amorphous Al2O3 with 7.2 OH per nm², reaction O-H* + RuCpEt(CO)2 → O-Ru(C5H5)(CO)2* + C2H6 (RuCpEt(CO)2 = dicarbonyl(cyclopentadienyl)(ethyl)ruthenium), 1.11 nm² cell, gas at 10 Pa; transition-state theory on ωB97M-V//r2SCAN+rVV10 (remark: r2SCAN+rVV10 missed its lab check on sticking probabilities; includes a surface proton's move; one patch of a glass that a learned potential made; the saddle may be that of another motion; the slab has a lower form; with estimated vibrations); log10 of the net rate per site in s⁻¹, ignoring competing reactions (150 °C) -10.5; log10 of the net rate per site in s⁻¹, ignoring competing reactions (250 °C) -8.9; log10 of the net rate per site in s⁻¹, ignoring competing reactions (350 °C) -7.7; log10 of the net rate per site in s⁻¹, ignoring competing reactions (450 °C) -6.9
clean (111) facet of Cu, reaction Mo(MeCp)(CO)2(NO) → Mo(MeCp)(CO)(NO)* + CO* (Mo(MeCp)(CO)2(NO) = dicarbonyl(methylcyclopentadienyl)(nitrosyl)molybdenum), surface cell area 0.88 nm², p = 10 Pa; transition-state theory on r2SCAN+rVV10 (remark: this method missed its lab check on sticking probabilities; a lower path may exist; the product can fall back, so it assumes a further step that takes 1 s; the saddle may be that of another motion; with estimated vibrations); log10 of the net rate per site in s⁻¹, ignoring competing reactions (150 °C) 4.0; log10 of the net rate per site in s⁻¹, ignoring competing reactions (250 °C) 2.9; log10 of the net rate per site in s⁻¹, ignoring competing reactions (350 °C) 0.1; log10 of the net rate per site in s⁻¹, ignoring competing reactions (450 °C) -1.9
amorphous HfO2 with 6.7 OH per nm², reaction [C2H5S]* + HfCp(NMe2)3 → NMe2* + [C2H5S]Hf(C5H5)(NMe2)2 (HfCp(NMe2)3 = (cyclopentadienyl)tris(dimethylamido)hafnium) at a full inhibitor layer of ethanethiol (bound by EtSH + OH* → C2H5S* + H2O; 3.3 per nm²), 1.19 nm² cell, gas at 10 Pa; transition-state theory on rev-vdW-DF2//r2SCAN+rVV10 (remark: not checked against measurements; an unconfirmed saddle; one patch of a glass that a learned potential made; the separated products may be too high; with estimated vibrations); log10 of the net rate per site in s⁻¹, ignoring competing reactions (150 °C) -12.6; log10 of the net rate per site in s⁻¹, ignoring competing reactions (250 °C) -11.0; log10 of the net rate per site in s⁻¹, ignoring competing reactions (350 °C) -10.0
amorphous Ta2O5 film surface with an areal OH density of 4.7/nm², reaction O-H* + MoCl5 → O-MoCl4* + HCl at a full inhibitor layer of bis(dimethylamino)dimethylsilane (bound by SiMe2(NMe2)2 + H* → SiC4H12N* + C2H7N; 3.1 per nm²), less one molecule per cell,, surface cell area 1.27 nm², p = 10 Pa; transition-state theory on rev-vdW-DF2//r2SCAN+rVV10 (remark: not checked against measurements; an unconfirmed saddle; one patch of a glass that a learned potential made; other bonds change too; the adsorbed precursor is ionized, so this holds only at about one per cell; the slab has a lower form; with estimated vibrations); log10 of the net rate per site in s⁻¹, ignoring competing reactions (250 °C) 2.6; log10 of the net rate per site in s⁻¹, ignoring competing reactions (400 °C) 1.7; log10 of the net rate per site in s⁻¹, ignoring competing reactions (550 °C) 1.2
clean (110) facet of W, reaction C5H14NSi* + H2O → SiMe3(NMe2) + OH* at a full inhibitor layer of (dimethylamino)trimethylsilane (bound by SiMe3(NMe2) → SiC5H14N* + ½ H2; 2.0 per nm²), surface cell area 1.48 nm², p = 10 Pa; transition-state theory on rev-vdW-DF2//r2SCAN+rVV10 (remark: r2SCAN+rVV10 missed its lab check on layers' densities and losses; the loss may only thin the layer); log10 of the net rate per site in s⁻¹, ignoring competing reactions (150 °C) -2.6; log10 of the net rate per site in s⁻¹, ignoring competing reactions (250 °C) -2.0; log10 of the net rate per site in s⁻¹, ignoring competing reactions (350 °C) -1.5; log10 of the net rate per site in s⁻¹, ignoring competing reactions (450 °C) -1.2
methylated amorphous SiO2 (a model of SiOCH), with 2.8 Si-CH3 and 1.4 OH per nm², carrying the product of O-H* + Ru(cymene)(chd) → O-Ru(cymene)(chd·H)*, reaction Ru(cymene)(chd·H)* + H2 → Ru(chd·H)(H2)* + cymene (with further changes of bonds), surface cell area 1.45 nm², p = 10 Pa; transition-state theory on rev-vdW-DF2//r2SCAN+rVV10 (remark: not checked against measurements; a lower path may exist; one patch of a glass that a learned potential made; other bonds change too; the slab may have a lower form; with estimated vibrations); log10 of the net rate per site in s⁻¹, ignoring competing reactions (150 °C) -12.4; log10 of the net rate per site in s⁻¹, ignoring competing reactions (250 °C) -9.3; log10 of the net rate per site in s⁻¹, ignoring competing reactions (350 °C) -7.2; log10 of the net rate per site in s⁻¹, ignoring competing reactions (450 °C) -5.7
AlN(0001) with 3/4 ML NH2 and 1/4 ML NH3 on the top-layer Al atoms, reaction N-H* + HfCp(NMe2)3 → N-Hf(NMe2)3* + CpH (HfCp(NMe2)3 = (cyclopentadienyl)tris(dimethylamido)hafnium), surface cell area 1.00 nm², p = 10 Pa; transition-state theory on HSE06-D3(BJ)//r2SCAN+rVV10 (remark: r2SCAN+rVV10 missed its lab check on sticking probabilities; a lower path may exist; other bonds change too; the polar slab has an unscreened field; with estimated vibrations); log10 of the net rate per site in s⁻¹, ignoring competing reactions (150 °C) -34.4; log10 of the net rate per site in s⁻¹, ignoring competing reactions (250 °C) -28.7; log10 of the net rate per site in s⁻¹, ignoring competing reactions (350 °C) -24.8; log10 of the net rate per site in s⁻¹, ignoring competing reactions (450 °C) -21.9
hydroxylated monoclinic ZrO2(-111) facet bearing 4.5 bridging OH groups per square nanometer, reaction MoCl5 → MoCl4* + Cl* at a full inhibitor layer of acetic acid (bound by AcOH + OH* → C2H3O2* + H2O; 4.5 per nm²), surface cell area 1.33 nm², p = 10 Pa; transition-state theory on rev-vdW-DF2//r2SCAN+rVV10 (remark: not checked against measurements; a higher saddle may lie on the way; a surface atom is drawn up, over an unknown barrier; an unconfirmed saddle; other bonds change too; the product can fall back, so it assumes a further step that takes 1 s; with estimated vibrations); log10 of the net rate per site in s⁻¹, ignoring competing reactions (250 °C) -7.3; log10 of the net rate per site in s⁻¹, ignoring competing reactions (400 °C) -6.3; log10 of the net rate per site in s⁻¹, ignoring competing reactions (550 °C) -7.3
bare Mo(110), reaction HfCp(OMe)3 → Hf(C5H5)(OMe)2* + OMe* (HfCp(OMe)3 = (cyclopentadienyl)trimethoxohafnium), 1.12 nm² cell, gas at 10 Pa; transition-state theory on r2SCAN+rVV10 (remark: this method missed its lab check on sticking probabilities; the product can fall back, so it assumes a further step that takes 1 s; with estimated vibrations); log10 of the net rate per site in s⁻¹, ignoring competing reactions (150 °C) 3.4; log10 of the net rate per site in s⁻¹, ignoring competing reactions (250 °C) 2.6; log10 of the net rate per site in s⁻¹, ignoring competing reactions (350 °C) 2.1; log10 of the net rate per site in s⁻¹, ignoring competing reactions (450 °C) 1.7
Si(100)-(2×1), with one H on each dimer atom, reaction Si-H* + Si2Cl6 → Si-Cl* + SiH(SiCl3)Cl2, 1.18 nm² cell, gas at 10 Pa; transition-state theory on HSE06-D3(BJ)//r2SCAN+rVV10 (remark: r2SCAN+rVV10 missed its lab check on sticking probabilities); log10 of the net rate per site in s⁻¹, ignoring competing reactions (150 °C) -11.1; log10 of the net rate per site in s⁻¹, ignoring competing reactions (250 °C) -9.1; log10 of the net rate per site in s⁻¹, ignoring competing reactions (350 °C) -7.7; log10 of the net rate per site in s⁻¹, ignoring competing reactions (450 °C) -6.7
bare TiN(100) surface, reaction [CH3O]* + Ru(PhEt)(Et-chd) → [CH3O]Ru(PhEt)* + Et-chd (Ru(PhEt)(Et-chd) = (1-ethyl-1,4-cyclohexadiene)(ethylbenzene)ruthenium) at a full inhibitor layer of trimethoxy(propyl)silane (bound by Si(nPr)(OMe)3 → SiC5H13O2* + CH3O*; 1.7 per nm²), less one molecule per cell,, surface cell area 1.78 nm², p = 10 Pa; transition-state theory on optB88-vdW//r2SCAN+rVV10 (remark: not checked against measurements; a spectator ligand has slipped on or left its metal; from a constrained structure, not a true saddle; the separated products may be too high; with estimated vibrations); log10 of the net rate per site in s⁻¹, ignoring competing reactions (150 °C) -24.2; log10 of the net rate per site in s⁻¹, ignoring competing reactions (250 °C) -19.4; log10 of the net rate per site in s⁻¹, ignoring competing reactions (350 °C) -16.3
bare Ru(0001), reaction [C5H7O2]* + Ru(cymene)(chd) → [C5H7O2]Ru(cymene)* + chd (Ru(cymene)(chd) = (1,3-cyclohexadiene)(p-cymene)ruthenium) at a full inhibitor layer of acetylacetone (enol) (bound by Hacac → C5H7O2* + ½ H2; 2.5 per nm²), less one molecule per cell,, 1.57 nm² cell, gas at 10 Pa; transition-state theory on r2SCAN+rVV10 (remark: not checked against measurements; a spectator ligand has slipped on or left its metal; from a constrained structure, not a true saddle; other bonds change too; the true top may be higher; with estimated vibrations); log10 of the net rate per site in s⁻¹, ignoring competing reactions (150 °C) -2.9; log10 of the net rate per site in s⁻¹, ignoring competing reactions (250 °C) -2.7; log10 of the net rate per site in s⁻¹, ignoring competing reactions (350 °C) -2.6
amorphous TiO2 film surface with an areal OH density of 4.1/nm², reaction MoO2(acac)2 → MoO2(acac)* + acac* (MoO2(acac)2 = bis(acetylacetonato)dioxomolybdenum), surface cell area 1.46 nm², p = 10 Pa; transition-state theory on ωB97M-V//r2SCAN+rVV10 (remark: r2SCAN+rVV10 missed its lab check on sticking probabilities; a higher saddle may lie on the way; a lower, reacted state exists; an unconfirmed saddle; an upper limit; crowded by its periodic images; one patch of a glass that a learned potential made; the product can fall back, so it assumes a further step that takes 1 s); log10 of the net rate per site in s⁻¹, ignoring competing reactions (150 °C) 3.4; log10 of the net rate per site in s⁻¹, ignoring competing reactions (250 °C) 1.7; log10 of the net rate per site in s⁻¹, ignoring competing reactions (350 °C) -1.4; log10 of the net rate per site in s⁻¹, ignoring competing reactions (450 °C) -3.6
NH2/NH-terminated amorphous Si3N4 (4.3 NH2/nm², 4.3 NH/nm²), reaction [CHO2]* + MoCl5 → Cl* + [CHO2]MoCl4 at a full inhibitor layer of HCOOH (bound by HCOOH + NH2* → CHO2* + NH3; 4.3 per nm²), less one molecule per cell,, surface cell area 1.16 nm², p = 10 Pa; transition-state theory on HSE06-D3(BJ)//r2SCAN+rVV10 (remark: not checked against measurements; an unconfirmed saddle; its edge-sharing tetrahedra may be unusually reactive; one patch of a glass that a learned potential made; the separated products may be too high; the slab has a lower form; with estimated vibrations); log10 of the net rate per site in s⁻¹, ignoring competing reactions (250 °C) -5.3; log10 of the net rate per site in s⁻¹, ignoring competing reactions (400 °C) -4.2; log10 of the net rate per site in s⁻¹, ignoring competing reactions (550 °C) -3.5
amorphous WO3 with 4.1 OH per nm² (a model of tungsten's native oxide), reaction MoCl5 → MoCl4* + Cl* at a full inhibitor layer of (dimethylamino)trimethylsilane (bound by SiMe3(NMe2) + H* → SiC3H9* + C2H7N; 2.7 per nm²), less one molecule per cell,, 1.46 nm² cell, gas at 10 Pa; transition-state theory on optB88-vdW//r2SCAN+rVV10 (remark: not checked against measurements; from a constrained structure, not a true saddle; one patch of a glass that a learned potential made; the product can fall back, so it assumes a further step that takes 1 s; with estimated vibrations); log10 of the net rate per site in s⁻¹, ignoring competing reactions (250 °C) -4.0; log10 of the net rate per site in s⁻¹, ignoring competing reactions (400 °C) -6.1; log10 of the net rate per site in s⁻¹, ignoring competing reactions (550 °C) -7.5
Cu2O(100) model of the Cu native oxide, with 5.6 bridging OH sites per nm², reaction O-H* + AlMe2(OiPr) → O-AlMe(OiPr)* + CH4 (AlMe2(OiPr) = isopropoxodimethylaluminium), surface cell area 1.43 nm², p = 10 Pa; transition-state theory on rev-vdW-DF2//r2SCAN+rVV10 (remark: this method missed its lab check on sticking probabilities; includes a rearrangement of the surface; with estimated vibrations); log10 of the net rate per site in s⁻¹, ignoring competing reactions (150 °C) 4.4; log10 of the net rate per site in s⁻¹, ignoring competing reactions (250 °C) 4.3; log10 of the net rate per site in s⁻¹, ignoring competing reactions (350 °C) 4.1; log10 of the net rate per site in s⁻¹, ignoring competing reactions (450 °C) 3.5